Calculated properties

glassy Hf31.8Si4.8O43.7N19.7 by r2SCAN+rVV10 (remark: a learned potential made the glass) => harmonic heat capacity (500 K) 0.322 J/(g K), harmonic heat capacity (600 K) 0.334 J/(g K)
glassy tin aluminum oxide (Sn0.62Al0.38O1.81) by r2SCAN+rVV10 (remark: a learned potential made the glass) => harmonic heat capacity (100 K) 0.161 J/(g K), harmonic heat capacity (150 K) 0.256 J/(g K), harmonic heat capacity (200 K) 0.335 J/(g K), harmonic heat capacity (250 K) 0.397 J/(g K), harmonic heat capacity (300 K) 0.444 J/(g K), harmonic heat capacity (400 K) 0.505 J/(g K)
melt-quenched amorphous Co-Fe-B (28 at.% Fe and 15 at.% B, balance Co) by r2SCAN (remark: a learned potential made the glass) => harmonic heat capacity (500 K) 0.465 J/(g K), harmonic heat capacity (600 K) 0.473 J/(g K)
glassy Te-Se-Ge (36 at.% Se and 14 at.% Ge, balance Te) by r2SCAN+rVV10 (remark: a learned potential made the glass; the alloy has partly unmixed) => harmonic heat capacity (500 K) 0.240 J/(g K), harmonic heat capacity (600 K) 0.241 J/(g K)
amorphous Mo49Si29Al22 by r2SCAN (remark: a learned potential made the glass) => harmonic heat capacity (100 K) 0.185 J/(g K), harmonic heat capacity (150 K) 0.265 J/(g K), harmonic heat capacity (200 K) 0.313 J/(g K), harmonic heat capacity (250 K) 0.341 J/(g K), harmonic heat capacity (300 K) 0.359 J/(g K), harmonic heat capacity (400 K) 0.379 J/(g K)
glassy Te-Ge-Sb-Sn (30 at.% Ge, 19 at.% Sb and 12 at.% Sn, balance Te) by r2SCAN+rVV10 (remark: a learned potential made the glass) => harmonic heat capacity (100 K) 0.183 J/(g K), harmonic heat capacity (150 K) 0.205 J/(g K), harmonic heat capacity (200 K) 0.215 J/(g K), harmonic heat capacity (250 K) 0.220 J/(g K), harmonic heat capacity (300 K) 0.222 J/(g K), harmonic heat capacity (400 K) 0.225 J/(g K)
glassy B0.882N0.118:H (24 at.% H, ρ = 1.426 g/cm³) by r2SCAN+rVV10 (remark: a learned potential made the glass) => harmonic heat capacity (100 K) 0.216 J/(g K), harmonic heat capacity (150 K) 0.436 J/(g K), harmonic heat capacity (200 K) 0.696 J/(g K), harmonic heat capacity (250 K) 0.960 J/(g K), harmonic heat capacity (300 K) 1.20 J/(g K), harmonic heat capacity (400 K) 1.59 J/(g K)
glassy lanthanum hafnium zirconium tellurium oxide (La0.59Hf0.31Zr0.05Te0.05O1.705) by r2SCAN+rVV10 (remark: a learned potential made the glass) => harmonic heat capacity (500 K) 0.354 J/(g K), harmonic heat capacity (600 K) 0.363 J/(g K)
glassy Si26.8Zr9.3B2.7O30.6N30.6 by r2SCAN+rVV10 (remark: a learned potential made the glass) => harmonic heat capacity (100 K) 0.189 J/(g K), harmonic heat capacity (150 K) 0.313 J/(g K), harmonic heat capacity (200 K) 0.422 J/(g K), harmonic heat capacity (250 K) 0.515 J/(g K), harmonic heat capacity (300 K) 0.591 J/(g K), harmonic heat capacity (400 K) 0.704 J/(g K)
glassy S-Se-Ge (24 at.% Se and 5 at.% Ge, balance S) by r2SCAN+rVV10 (remark: a learned potential made the glass) => harmonic heat capacity (100 K) 0.309 J/(g K), harmonic heat capacity (150 K) 0.389 J/(g K), harmonic heat capacity (200 K) 0.439 J/(g K), harmonic heat capacity (250 K) 0.471 J/(g K), harmonic heat capacity (300 K) 0.492 J/(g K), harmonic heat capacity (400 K) 0.515 J/(g K)
amorphous Hf54Ti22Ta13Zr11 oxide by r2SCAN+rVV10 (remark: a learned potential made the glass) => harmonic heat capacity (100 K) 0.131 J/(g K), harmonic heat capacity (150 K) 0.200 J/(g K), harmonic heat capacity (200 K) 0.255 J/(g K), harmonic heat capacity (250 K) 0.297 J/(g K), harmonic heat capacity (300 K) 0.328 J/(g K), harmonic heat capacity (400 K) 0.367 J/(g K)
glassy As-Te-Se (32 at.% Te and 25 at.% Se, balance As) by r2SCAN+rVV10 (remark: a learned potential made the glass) => harmonic heat capacity (100 K) 0.200 J/(g K), harmonic heat capacity (150 K) 0.232 J/(g K), harmonic heat capacity (200 K) 0.246 J/(g K), harmonic heat capacity (250 K) 0.254 J/(g K), harmonic heat capacity (300 K) 0.258 J/(g K), harmonic heat capacity (400 K) 0.263 J/(g K)
melt-quenched amorphous Fe-P-Ni (25 at.% P and 15 at.% Ni, balance Fe) by r2SCAN (remark: a learned potential made the glass) => harmonic heat capacity (500 K) 0.478 J/(g K), harmonic heat capacity (600 K) 0.484 J/(g K)
glassy (Zr0.53Ti0.47)O2 by r2SCAN+rVV10 (remark: a learned potential made the glass) => harmonic heat capacity (100 K) 0.198 J/(g K), harmonic heat capacity (150 K) 0.319 J/(g K), harmonic heat capacity (200 K) 0.415 J/(g K), harmonic heat capacity (250 K) 0.487 J/(g K), harmonic heat capacity (300 K) 0.539 J/(g K), harmonic heat capacity (400 K) 0.606 J/(g K)
glassy ITZO (Sn:In:Zn = 75:16:9) by r2SCAN+rVV10 (remark: a learned potential made the glass) => harmonic heat capacity (100 K) 0.160 J/(g K), harmonic heat capacity (150 K) 0.238 J/(g K), harmonic heat capacity (200 K) 0.298 J/(g K), harmonic heat capacity (250 K) 0.344 J/(g K), harmonic heat capacity (300 K) 0.377 J/(g K), harmonic heat capacity (400 K) 0.419 J/(g K)
glassy IGTO (Sn:Ga:In = 56:23:21) by r2SCAN+rVV10 (remark: a learned potential made the glass) => harmonic heat capacity (500 K) 0.458 J/(g K), harmonic heat capacity (600 K) 0.473 J/(g K)
melt-quenched amorphous Zr-Cu-Al-Ni (31 at.% Cu, 13 at.% Al and 9 at.% Ni, balance Zr) by r2SCAN (remark: a learned potential made the glass) => harmonic heat capacity (100 K) 0.229 J/(g K), harmonic heat capacity (150 K) 0.283 J/(g K), harmonic heat capacity (200 K) 0.309 J/(g K), harmonic heat capacity (250 K) 0.322 J/(g K), harmonic heat capacity (300 K) 0.330 J/(g K), harmonic heat capacity (400 K) 0.338 J/(g K)
amorphous Ni76Si12W12 by r2SCAN (remark: a learned potential made the glass; some cells are partly ordered) => harmonic heat capacity (100 K) 0.191 J/(g K), harmonic heat capacity (150 K) 0.257 J/(g K), harmonic heat capacity (200 K) 0.293 J/(g K), harmonic heat capacity (250 K) 0.313 J/(g K), harmonic heat capacity (300 K) 0.325 J/(g K), harmonic heat capacity (400 K) 0.338 J/(g K)
glassy (La0.77Lu0.23)2O3 by r2SCAN+rVV10 (remark: a learned potential made the glass) => harmonic heat capacity (100 K) 0.163 J/(g K), harmonic heat capacity (150 K) 0.226 J/(g K), harmonic heat capacity (200 K) 0.267 J/(g K), harmonic heat capacity (250 K) 0.294 J/(g K), harmonic heat capacity (300 K) 0.311 J/(g K), harmonic heat capacity (400 K) 0.332 J/(g K)
amorphous Ge50Sb14Si6S30 by r2SCAN+rVV10 (remark: a learned potential made the glass) => harmonic heat capacity (500 K) 0.373 J/(g K), harmonic heat capacity (600 K) 0.376 J/(g K)
glassy Te-Sb-Ge (39 at.% Sb and 17 at.% Ge, balance Te) by r2SCAN+rVV10 (remark: a learned potential made the glass) => harmonic heat capacity (100 K) 0.176 J/(g K), harmonic heat capacity (150 K) 0.196 J/(g K), harmonic heat capacity (200 K) 0.204 J/(g K), harmonic heat capacity (250 K) 0.208 J/(g K), harmonic heat capacity (300 K) 0.210 J/(g K), harmonic heat capacity (400 K) 0.212 J/(g K)
glassy Si17.5Y13.6B7.8O48.8N12.2 by r2SCAN+rVV10 (remark: a learned potential made the glass) => harmonic heat capacity (500 K) 0.735 J/(g K), harmonic heat capacity (600 K) 0.778 J/(g K)
glassy Te-As-Ga-Ge (20 at.% As, 15 at.% Ga and 9 at.% Ge, balance Te) by r2SCAN+rVV10 (remark: a learned potential made the glass) => harmonic heat capacity (100 K) 0.183 J/(g K), harmonic heat capacity (150 K) 0.211 J/(g K), harmonic heat capacity (200 K) 0.223 J/(g K), harmonic heat capacity (250 K) 0.229 J/(g K), harmonic heat capacity (300 K) 0.233 J/(g K), harmonic heat capacity (400 K) 0.236 J/(g K)
glassy Si27.9B4.6Al3.2O57.9N6.4 by r2SCAN+rVV10 (remark: a learned potential made the glass) => harmonic heat capacity (500 K) 0.997 J/(g K), harmonic heat capacity (600 K) 1.07 J/(g K)
glassy Si0.175C0.825:H (37 at.% H, ρ = 1.723 g/cm³) by r2SCAN+rVV10 (remark: a learned potential made the glass) => harmonic heat capacity (500 K) 1.47 J/(g K), harmonic heat capacity (600 K) 1.64 J/(g K)
melt-quenched amorphous Co-Fe-B-P (34 at.% Fe, 22 at.% B and 5 at.% P, balance Co) by r2SCAN (remark: a learned potential made the glass) => harmonic heat capacity (100 K) 0.230 J/(g K), harmonic heat capacity (150 K) 0.330 J/(g K), harmonic heat capacity (200 K) 0.392 J/(g K), harmonic heat capacity (250 K) 0.433 J/(g K), harmonic heat capacity (300 K) 0.460 J/(g K), harmonic heat capacity (400 K) 0.491 J/(g K)
glassy Ge-Se-Sb (36 at.% Se and 20 at.% Sb, balance Ge) by r2SCAN+rVV10 (remark: a learned potential made the glass) => harmonic heat capacity (100 K) 0.207 J/(g K), harmonic heat capacity (150 K) 0.246 J/(g K), harmonic heat capacity (200 K) 0.265 J/(g K), harmonic heat capacity (250 K) 0.275 J/(g K), harmonic heat capacity (300 K) 0.280 J/(g K), harmonic heat capacity (400 K) 0.286 J/(g K)
glassy Si15.3Y14.2Al9.8O48.5N12.1 by r2SCAN+rVV10 (remark: a learned potential made the glass) => harmonic heat capacity (100 K) 0.208 J/(g K), harmonic heat capacity (150 K) 0.330 J/(g K), harmonic heat capacity (200 K) 0.429 J/(g K), harmonic heat capacity (250 K) 0.509 J/(g K), harmonic heat capacity (300 K) 0.573 J/(g K), harmonic heat capacity (400 K) 0.662 J/(g K)
glassy Se-Sb-Ge-In (29 at.% Sb, 21 at.% Ge and 10 at.% In, balance Se) by r2SCAN+rVV10 (remark: a learned potential made the glass) => harmonic heat capacity (500 K) 0.263 J/(g K), harmonic heat capacity (600 K) 0.264 J/(g K)
glassy As-Te-Sn (35 at.% Te and 15 at.% Sn, balance As) by r2SCAN+rVV10 (remark: a learned potential made the glass) => harmonic heat capacity (500 K) 0.246 J/(g K), harmonic heat capacity (600 K) 0.247 J/(g K)
amorphous Ni44Ta31B18P7 by r2SCAN (remark: a learned potential made the glass) => harmonic heat capacity (100 K) 0.146 J/(g K), harmonic heat capacity (150 K) 0.193 J/(g K), harmonic heat capacity (200 K) 0.222 J/(g K), harmonic heat capacity (250 K) 0.240 J/(g K), harmonic heat capacity (300 K) 0.252 J/(g K), harmonic heat capacity (400 K) 0.267 J/(g K)
amorphous Si40Al30P30 oxide by r2SCAN+rVV10 (remark: a learned potential made the glass) => harmonic heat capacity (500 K) 0.969 J/(g K), harmonic heat capacity (600 K) 1.03 J/(g K)